DFT results

Task: estimate the PBEsol result for NaAuRe2O8 (space group I-4).
Answer: ρ 7.291 g/cm^3, mean nearest-neighbour distance 1.865 Å, a-axis length 5.390 Å, c lattice constant 11.29 Å and mean distance between the sodium site and the 4 closest atoms 2.454 Å

Q: What does PBEsol give for HfNb2TiC4 (space group C2/m) (biaxially strained by -0.5% in the (100) plane)?
A: The near-Fermi-level density of states (DOS, window half-width ≈ 0.2 eV) is 0.318 states/eV per atom, the energy difference ΔE with respect to the unstrained lattice is 1.087 meV/atom and the mean in-plane normal stress in the tension-positive convention is -2.987 GPa.

Q: What does LDA give for Y6InAlN8 (space group C2/m)?
A: The mean distance between the aluminum site and the 6 closest atoms is 2.219 Å.

Q: What does r2SCAN give for Mo3AlC2 (space group P63/mmc) (+1.2% biaxial strain in the (0001) plane)?
A: The strain perpendicular to the (0001) plane is -0.986 %.

Q: What does r2SCAN give for CoPt3AgCd3 (space group P4mm)?
A: The near-Fermi-level density of states (DOS, window half-width ≈ 0.2 eV) is 0.385 states/eV per atom, the spin polarization near E_F is -10.70 % and the largest on-site spin moment is 1.988 Bohr magnetons.

Q: What does HSE06@PBE give for a 2D slab of HfZrO3Te (uniaxial strain of +2% parallel to the shortest primitive vector) (remark: doubtful)?
A: The E_vac − E_VBM is 5.02 eV.

Q: What does PBEsol give for BePbAs2 (space group R3m)?
A: The density of states at the Fermi level is 0.120 states/eV per atom.

Task: estimate the r2SCAN result for VTiSi (space group F-43m) (remark: doubtful).
Answer: enthalpy of formation 0.26 eV atom⁻¹

Q: What does PBE give for In3ScAl2N6 (space group P31m) (-2.4% uniaxial strain along [11-20], other dimensions held)?
A: The electron band mass is 0.20 m_0.

Q: What does HSE06@PBE give for Ga2AlAs3 (space group Imm2) (+0.8% [010] uniaxial strain)?
A: The computed smallest direct gap is 1.317 eV.

Task: estimate the PET-OMat-S+D3(BJ) (machine-learned potential) result for Y2InN3 (space group P-3m1).
Answer: lowest zone-centre optic mode frequency (negative when imaginary) 102.3 1/cm

Task: estimate the PBE result for ScNb3 (space group P2/m).
Answer: cell volume per atom 19.1 Å3/atom

Q: What does rev-vdW-DF2 give for HgZnTe2 (space group R3m) (biaxially strained by +2% in the (0001) plane) (remark: without LO-TO splitting)?
A: The ω_max(Γ) is 173 1/cm.

Q: What does PBE give for Ge2HfSnO6 (space group P4/mmm)?
A: The cell volume per atom is 13.5 Å3/atom.

Q: What does PBE give for NbWAl10 (space group P312) (remark: doubtful)?
A: The near-Fermi-level density of states (DOS, window half-width ≈ 0.4 eV) is 0.309 states/eV per atom.

Q: What does GW (G0W0 from PBE) give for MgZnO2 (space group P3m1) (+1% biaxial strain in the (0001) plane)?
A: The computed band gap E_g is 3.69 eV.
When Mg0.5Zn0.5O (alloy) is measured, the band gap is 4.5 eV (film, metastable solid solution).

Task: estimate the HSE06 result for Al2PAs (space group R3m).
Answer: computed band gap E_g 2.07 eV

Q: What does GLLB-SC give for Li2ZnSnSe4 (space group I-4) (biaxially strained by +1% in the (001) plane)?
A: The hole conductivity effective mass (directional harmonic mean) is 0.512 m_0.

Q: What does PBEsol give for BeCd2HgS4 (space group Pmm2)?
A: The electron band mass is 0.14 m_0.

Q: What does rev-vdW-DF2 give for VPtTe4 (space group P2/m) (at 8 GPa)?
A: The near-Fermi-level density of states (DOS, window half-width ≈ 0.2 eV) is 0.542 states/eV per atom, the spin polarization near E_F is 36.20 % and the largest on-site spin moment is 1.450 Bohr magnetons.

Task: estimate the PBEsol result for BaSrTi2O6 (space group P4/mmm) (remark: doubtful).
Answer: hole conductivity effective mass (directional harmonic mean) 1.137 m_0

Task: estimate the PET-OMat-S (machine-learned potential) result for TaMoCo6 (space group P4/mmm).
Answer: lowest zone-centre optic mode frequency (negative when imaginary) 132.0 1/cm

Task: estimate the PET-MAD-S 1.6+D3(BJ) (machine-learned potential) result for BeCdSSe (space group R3m).
Answer: lowest zone-centre optic mode frequency (negative when imaginary) 67.41 1/cm

Q: What does PBE give for CuFe7C2 (space group P4/mmm) (biaxially strained by -1% in the (001) plane)?
A: The density of states at the Fermi level is 0.531 states/eV per atom, the spin polarization near E_F is -26.80 % and the largest on-site spin moment is 2.906 Bohr magnetons.